DFT results

We ran PBEsol ΔSCF on r2SCAN+rVV10 geometries on a surface O atom (bonded to H and 2 Hf; 0.4 Å below the adsorbate-free surface's top heavy atom) beside reacted HF (split into F (on Hf) and H (on O)) on bare amorphous HfO2 (coverage 0.84 per nm²) (remark: its lab check passed, but had no case like this; one small patch, and a learned potential made the glass; other products may be lower) and found that its core-level O 1s binding energy (from the vacuum level of the adsorbate-free surface, calibrated to one measured line) is 537.33 eV and its core-level O 1s binding-energy shift (relative to the substrate's own line) is 1.56 eV.